{"formula": "amorphous In-Ga-Zn oxide (In:Ga:Zn = 5:1:3)", "case": "O atom (bonded to 3 In and 2 Zn at 2.10 to 2.49 Å), defect-free, quenched sample 2", "xc": "HSE06 on r2SCAN geometries", "remark": "such values missed their lab check; a learned potential made the glass", "NQCC C_Q for ¹⁷O [MHz]": 1.32}
{"formula": "non-crystalline InGaZnO4", "case": "O atom (bonded to 1 In and 2 Ga; 2.76 Å from the defect) at an O vacancy holding one H (charge +1; as H on metal; the missing O was bonded to 1 In, 1 Ga and 2 Zn; nearest metals Ga at 1.9 Å, Zn at 2.3 Å, Zn at 2.4 Å, In at 2.5 Å and Zn at 3.2 Å)", "xc": "HSE06 on r2SCAN geometries", "remark": "such values missed their lab check; a learned potential made the glass", "NQCC C_Q for ¹⁷O [MHz]": 6.45}